DFT results

Within rev-vdW-DF2, the band of the Si-O stretch of O bonded to Si and two Zr (mixed with the skeletal bend at Si bonded to three C and O; one mode per cell) at the reacting site after the step SiMe3(NMe2) → SiMe3* + NMe2* on adsorbate-free monoclinic ZrO2(-111) (1.3 nm² cell) (remark: the product may have lower forms) is found to have a mean length of the stretching bonds of 1.675 Å.